CsLiPt8Cd2In13 in #129 by r²SCAN+rVV10 => formation energy -0.53 eV/atom
NaCaHO in #8 by HSE06 => computed band gap 5.03 eV
Tc8NiPd in #38 by r2SCAN => bulk modulus 297 GPa
MgGaAlO4 in #74, (110) slab by r2SCAN => surface energy 1.47 J/m2
Pr2PdSn6 in #65, (150) slab by r2SCAN => work function 3.64 eV
BiAuS2 in Pnma, neutral S vacancy by HSE06+D3 => change of the net moment by a vacancy 0.00 μB
cubic lanthanum oxide, (111) slab by r2SCAN => ionization potential 4.91 eV
GdSc22AlTe12S24 in Pmm2 by r²SCAN+rVV10 (remark: the magnetic order is undecided) => magnetic moment 0.12 μB/atom